Computed values

N_O-Cl_O in m-ZrO2 (charge +1, spin 1/2, on the O site with 3 Zr at a mean 2.09 Å and the O site with 3 Zr at a mean 2.09 Å, about C1 symmetry, nucleus: Zr with 5 O at 2.05 to 2.19 Å, 1 N at 2.23 Å and 1 Cl at 2.45 Å, 2.23 Å from the atom with the most spin) was studied in r²SCAN on HSE06 geometries (remark: this charge is never the stable one; the isotropic part is numerically unsure by about 3 MHz; the isotropic part lacks core polarization; in a test radical the isotropic part was over 25% off the all-electron value), where its isotropic ⁹¹Zr hyperfine coupling a equals 11.2 MHz. Within DD-PBE0 on HSE06 geometries, O_i-W_Hf in ordered Hf0.5Zr0.5O2 (space group Pc, No. 7) (polar orthorhombic phase, Hf and Zr in alternate (001) planes, charge -1, spin 1/2, about C1 symmetry, nucleus: Zr with 7 O at 2.05 to 2.28 Å, 3.48 Å from the atom with the most spin) (remark: hardly checked against measurements for such a metal; the isotropic part is numerically unsure by about 3 MHz; the isotropic part lacks core polarization) is found to have an isotropic ⁹¹Zr hyperfine coupling a of -13.2 MHz. Zr_Hf-N_O in monoclinic HfO2 (space group P2_1/c, No. 14) (charge 0, spin 1/2, on the O site with 3 Hf at a mean 2.08 Å, about C1 symmetry, nucleus: Zr with 6 O at 2.04 to 2.25 Å and 1 N at 2.19 Å, part of the defect, 2.19 Å from the atom with the most spin) was studied in r²SCAN on HSE06 geometries (remark: this charge is never the stable one; the isotropic part is numerically unsure by about 3 MHz; the isotropic part lacks core polarization; in a test radical the isotropic part was over 25% off the all-electron value), where its isotropic ⁹¹Zr hyperfine coupling a equals 11.2 MHz. Within PBEsol on HSE06 geometries, N_O-Al_Si in zircon (ZrSiO4) (charge +3, spin 1/2, about C1 symmetry, nucleus: Zr with 8 O at 2.02 to 2.44 Å, 3.31 Å from the atom with the most spin) (remark: the isotropic part is numerically unsure by about 3 MHz; the isotropic part lacks core polarization) is found to have an isotropic ⁹¹Zr hyperfine coupling a of -15.4 MHz. Within r²SCAN on HSE06 geometries, Zr_Al-Ga_Al in wurtzite AlN (space group P6_3mc, No. 186) (charge 0, spin 1/2, about Cs symmetry, nucleus: Zr with 5 N at 2.06 to 2.72 Å, part of the defect and with the most spin) (remark: hardly checked against measurements for such a metal; much of the isotropic part may be the PAW potential's error; the isotropic part is numerically unsure by about 3 MHz; the orbital term is left out, and may be large; the isotropic part lacks core polarization; in a test radical the isotropic part was over 25% off the all-electron value) is found to have an isotropic ⁹¹Zr hyperfine coupling a of 71.7 MHz. Within r²SCAN on HSE06 geometries, Zr on La's site next to interstitial O in hexagonal La2O3 (space group P-3m1) (charge +2, spin 1/2, about C1 symmetry, nucleus: Zr with 6 O at 2.05 to 2.33 Å, part of the defect, 2.33 Å from the atom with the most spin) (remark: the isotropic part is numerically unsure by about 3 MHz; the isotropic part lacks core polarization; in a test radical the isotropic part was over 25% off the all-electron value) is found to have an isotropic ⁹¹Zr hyperfine coupling a of 8.54 MHz. Within HSE06 hybrid DFT, F on O's site next to Zr on Si's site in alpha-quartz SiO2 (space group P3221) (charge 0, spin 1/2, about C1 symmetry, nucleus: Zr with 3 O at 1.92 to 1.95 Å and 1 F at 2.24 Å, part of the defect and with the most spin) (remark: hardly checked against measurements for such a metal; this charge is never the stable one; much of the isotropic part may be the PAW potential's error; the isotropic part is numerically unsure by about 3 MHz; the orbital term is left out, and may be large; the isotropic part lacks core polarization) is found to have an isotropic ⁹¹Zr hyperfine coupling a of -344 MHz.